Simulation summary

Calculations on Hg2Be3Se3Te2 (Cm) (-1% strain applied along the [010] axis) with TASK yield a calculated band gap of 1.21 eV. With r2SCAN meta-GGA, we obtain for NbAg3 (P4/nmm) ([001] axis strained by -1.5%, remaining dimensions unchanged) a calculated band gap of 0.00 eV. Calculations on ordered Ta0.1Nb0.9 (P4/mmm) with LAK yield a calculated band gap of 0.00 eV. With r2SCAN+D3(BJ), we obtain for ordered GaTe0.25Se0.75 (Cm) (+0.8% strain applied along the [010] axis) a calculated band gap of 1.09 eV. With r2SCAN-L, we obtain for WCo2Ni (I-4m2) a calculated band gap of 0.00 eV. Calculations on HfTa (Pm-3m) ((001) plane strained biaxially by -1.5%) with LDA (VWN) yield a calculated band gap of 0.00 eV. With HSE06 hybrid DFT, we obtain for Pb4SSe2Te (C2/m) (-0.75% biaxial strain in the (001) plane) (remark: doubtful: the step to a band edge, which was taken from another method's bands, may not hold here) a calculated band gap of 0.74 eV. Calculations on YNi (P63/mmc) with HSE06 hybrid DFT yield a calculated band gap of 0.00 eV.